{"compound": "tantalum mononitride (TaN)", "space_group": "Fm-3m", "system": "random distribution of tantalum vacancies, Ta-site fraction 24%, overall site fraction 12.0/100", "method": "r2SCAN on PBEsol geometries", "remark": "the perfect host distorts too", "rough share of the projected density of states at the Fermi level (on Ta) [%]": 83, "rough share of the projected density of states at the Fermi level (on N) [%]": 17}
{"compound": "pentatungsten trisilicide (W5Si3)", "space_group": "I4/mcm", "system": "random distribution of silicon vacancies, Si-site fraction 17%, overall site fraction 6.2/100", "method": "r2SCAN on PBEsol geometries", "rough share of the projected density of states at the Fermi level (on Si) [%]": 2, "rough share of the projected density of states at the Fermi level (on W) [%]": 98}
{"compound": "titanium mononitride (TiN)", "space_group": "Fm-3m", "system": "randomly distributed Cl_N substitutional defects, N-site fraction 12%, overall site fraction 5.8/100", "method": "r2SCAN on PBEsol geometries", "rough share of the projected density of states at the Fermi level (on Ti) [%]": 91, "rough share of the projected density of states at the Fermi level (on N) [%]": 8, "rough share of the projected density of states at the Fermi level (on Cl) [%]": 1}
{"compound": "tantalum heminitride (Ta2N)", "space_group": "P-3m1", "system": "randomly distributed Mo_Ta substitutional defects, Ta-site fraction 18%, overall site fraction 12.1/100", "method": "r2SCAN on PBEsol geometries", "remark": "a cell changed shape, which a film might not allow", "rough share of the projected density of states at the Fermi level (on Ta) [%]": 69, "rough share of the projected density of states at the Fermi level (on N) [%]": 7, "rough share of the projected density of states at the Fermi level (on Mo) [%]": 25}